Simulation summary

r2SCAN+rVV10 predicts that a (001)-oriented surface of Bi5SbO8(NO3)4 (#3) has an ionization energy (IE) calculated with a semilocal XC functional of 8.01 eV and an electron affinity (semilocal DFT) of 5.59 eV.

r2SCAN gives Cd15Zn16AlPTe31 (#8) a D_calc of 5.59 g/cm3, a decomposition energy (negative if stable) of 29 meV atom⁻¹ and an atomization energy per atom of 2.37 eV/atom.